Compound & Symmetry & Case & Functional & Remark & Result \\
\hline
monoclinic ZrO2 & P21/c & Al on Zr's site next to Si on Zr's site, charge 0, spin 1/2, about C1 symmetry, nucleus: Zr with 7 O at 2.07 to 2.22 Å, 2.22 Å from the atom with the most spin & r2SCAN on HSE06 geometries & a lower, rearranged state exists; the isotropic part lacks core polarization; in a test radical the isotropic part was over 25% off the all-electron value & Zr-91 spin-dipolar hyperfine constant A_dip (A∥ = A_iso + 2A_dip) 0.68 MHz \\
V_O point defect at the 180° DW on (010) in o-Hf0.5Zr0.5O2 (Pca2_1) & - & with the tetragonal pattern kept and the polar layers in register, cations ordered in planes that alternate along c, at -1% biaxial strain across the polar axis, charge 0, defect at (0.25, 0.75, 0.25) of the non-polar parent's cell, 3-fold O site, one defect per 53 Å² of wall & HSE06 on r2SCAN+rVV10 geometries & not checked against measurements & magnitude of the defect energy difference between the two domains 0.007 eV \\
amorphous In-Ga oxide (In:Ga = 2:1) & - & Ga atom (with a share of the trapped electrons; neighbours O at 1.90, 1.92 and 1.92 Å; nearest metal Ga at 2.60 Å; 2.77 Å from the defect) at an O vacancy holding one H (charge -1; as H on metal; the missing O was bonded to 1 In and 2 Ga; nearest metals Ga at 1.8 Å, Ga at 2.0 Å, In at 2.4 Å, Ga at 2.8 Å and In at 3.1 Å) & HSE06 ΔSCF on r2SCAN geometries & not checked against measurements; a learned potential made the glass; it may ionize in a larger cell; metals trap two of the electrons, and in HSE06 such forms are almost never as stable as charge +1; without the cell's charged background, about 0.2 eV higher per unit of positive charge & Ga 2p core-level binding energy shift relative to the Ga average in the defect-free film -0.54 eV \\
aluminum nitride & - & beryllium replacing aluminum (BeAl), charge 0, spin 1/2, about C3v symmetry, nucleus: N with 1 Be at 1.72 Å and 3 Al at 1.89 to 1.91 Å, 3.23 Å from the atom with the most spin, mean of 3 alike & PBEsol on HSE06 geometries & - & ¹⁴N isotropic hyperfine coupling constant 1.63 MHz; ¹⁴N anisotropic hyperfine constant b (A∥ = a + 2b) 1.88 MHz; quadrupolar coupling constant CQ for nitrogen-14 -0.41 MHz; site spin magnetisation (Voronoi-cell integration) 0.035 electrons \\
C2H5-precovered (5.0 nm⁻²), Al-terminated RuAl(100) with adsorbed Ru(CO)5 & - & simulation cell of 1.61 nm² in the surface plane & RPBE//rev-vdW-DF2 & the same calculation in rev-vdW-DF2 missed its lab check on clean surfaces & energy of adsorption (negative = exothermic) 2.28 eV; ΔE_ads relative to the clean surface (positive = weaker adsorption) 2.68 eV \\
gallium nitride & - & nitrogen vacancy next to tin replacing gallium (VN–SnGa), most favourable atomic arrangement for each defect charge & DD-r2SCAN & not checked against measurements & relaxation volume (charge state +2, electron reservoir at the VBM) 6.7 Å^3; defect relaxation volume in charge state +2 at EF = E_CBM 18.8 Å^3; dΔE_f/dε for (001) in-plane biaxial strain (positive in tension), q = +2, εF = 0 at the VBM -171 meV/%; lowest slope of formation energy vs. tensile strain among defect orientations, uniaxial stress along [100], charge +2, Fermi level at the valence band maximum -82 meV/%; formation energy change per unit tensile strain under [100] uniaxial stress, highest value over orientations, q = +2, EF at the valence band maximum -45 meV/% \\
amorphous Ga-Zn-O with Ga:Zn = 1:1 & - & Ga atom (bonded to 4 O; 3.54 Å from the defect) at an O vacancy (charge 0; the missing O was bonded to 2 Ga and 1 Zn; nearest metals Ga at 1.4 Å, Zn at 1.9 Å, Ga at 2.0 Å, Ga at 3.3 Å and Ga at 3.4 Å) & HSE06 on r2SCAN geometries & such values missed their lab check; a learned potential made the glass & ⁷¹Ga C_Q -10.2 MHz \\
m-hafnium oxide & - & nitrogen replacing oxygen next to indium replacing hafnium (NO–InHf), charge +3, spin 1/2, on the O site with 3 Hf at a mean 2.08 Å, about C1 symmetry, nucleus: O with 4 Hf at 2.11 to 2.26 Å, 2.52 Å from the atom with the most spin & r2SCAN on HSE06 geometries & - & electric quadrupole interaction constant eQV_zz/h of O-17 -1.08 MHz; site spin magnetisation (Voronoi-cell integration) 0.020 electrons \\
gas-phase dissociation La(iPr-fmd)3 → La(iPr-fmd)2 + iPr-fmd & - & iPr-fmd: N,N'-diisopropylformamidinato & ωB97M-V//ωB97X-D3(BJ) & not checked against measurements & D_0 5.13 eV \\
Si(100)-(2×1), with one H on each dimer atom & - & band of the symmetric C-H stretch of CH2 bonded to two C (mixed with the symmetric C-H stretch of CH2 bonded to C and Si; one mode per cell) at the reacting site after the step Si-H* + Si(nPr)Cl3 → Si-Si(nPr)Cl2* + HCl, 1.2 nm² cell & r2SCAN+rVV10 & not checked against measurements; the product may have lower forms & integrated IR absorption intensity per cell, polarised along the surface normal 3.3 km/mol \\
HfO2/SiO2/Si0.75Ge0.25(001) (channel strained to Si) & - & added F atom (bonded to 1 Si at 1.60 Å; 0.4 Å into the amorphous SiO2 from the Si0.75Ge0.25/SiO2 interface at the channel's upper face) at a Si dangling bond (backed by one Ge, one O and one Si) with added F (charge 0; 0.2 Å into the Si0.75Ge0.25 from the Si0.75Ge0.25/SiO2 interface at the channel's upper face) in a stack & PBEsol ΔSCF on HSE06 geometries & atoms' shifts narrowly missed their lab check; one small model of the interface; the alloy is an ordered stand-in & F 1s line position on the binding-energy scale (Si0.75Ge0.25 VBM at zero, calibrated to one measured line) 685.77 eV \\
I-Ge(100) surface (2×1, 1 I on each dimer atom) & - & etch step (*Ge)2(*GeI)GeI + I2(g) → (*Ge)(*GeI)GeI2 + *GeI (I2 breaking the Ge-Ge back bond), periodic slab with a lateral area of 1.28 nm² & r2SCAN+rVV10 & - & r(Ge–I) of the shorter new bond in the product 2.59 Å; length of the longer of the two newly formed Ge-I bonds in the product 2.59 Å \\
HCl attack on a Ge(OH)-OGeOH cluster representing GeO with Ge–O bond rupture in aqueous medium & - & reactants plus 3 explicit H2O, preformed etchant complex conc. 1 M, associative mechanism & LC-ωPBE-D3(BJ)/SMD//B3LYP-D4 & this method missed its lab check & activation free energy at 25 °C (largest rise from the reactants or any earlier minimum) 25.6 kJ mol⁻¹; base-10 logarithm of the per-bond Eyring rate in s⁻¹ at 25 °C and a pre-associated etchant concentration of 1 mol L⁻¹ 8.3 \\
6-layer stack of BN in Ab Bc Ca Ab Ca Bc stacking & - & stacking notation starts at the bottom, capitals mark anions & HSE06 on r2SCAN+rVV10 geometries & not checked against measurements & site-averaged electrostatic potential difference φ_2 − φ_1 (layers indexed bottom to top) 134.5 mV; site-averaged electrostatic potential difference φ_3 − φ_2 (layers indexed bottom to top) 119.7 mV; site-averaged electrostatic potential difference φ_4 − φ_3 (layers indexed bottom to top) 114.4 mV; site-averaged electrostatic potential difference φ_5 − φ_4 (layers indexed bottom to top) -115.3 mV; site-averaged electrostatic potential difference φ_6 − φ_5 (layers indexed bottom to top) -134.1 mV \\
N* on Mo(110) with 2.9 pre-adsorbed (CH3)3CN* per nm² & - & simulation cell of 1.75 nm² in the surface plane & rev-vdW-DF2 & this method missed its lab check on clean surfaces; the clean surface's cell may differ in width & ΔE_ads relative to the clean surface (positive = weaker adsorption) -0.08 eV \\
ligand redistribution SnH2Cl2(g) + SiH4(g) → SnH3Cl(g) + SiH3Cl(g) & - & - & transition-state theory with Eckart tunneling on PW6B95-D3(BJ)//ωB97X-D3(BJ) & not checked against measurements & log₁₀ of the second-order rate constant (cm³ molecule⁻¹ s⁻¹) in the infinite-pressure limit at 100 °C -31.1; log₁₀ of the second-order rate constant (cm³ molecule⁻¹ s⁻¹) in the infinite-pressure limit at 200 °C -27.2; log₁₀ of the second-order rate constant (cm³ molecule⁻¹ s⁻¹) in the infinite-pressure limit at 300 °C -24.7; log₁₀ of the second-order rate constant (cm³ molecule⁻¹ s⁻¹) in the infinite-pressure limit at 400 °C -22.9 \\